First-principles data

| Compound | Case | Method | Minimum bond length from adsorbed-species nitrogen to surface rhodium [Å] | N-N bond length of the adsorbed species [Å] |
|---|---|---|---|---|
| N2 adsorbed on Rh(111) precovered with 1.9 acac per nm² | 1.57 nm² cell, acac: acetylacetonate | rev-vdW-DF2 | 1.92 | 1.12 |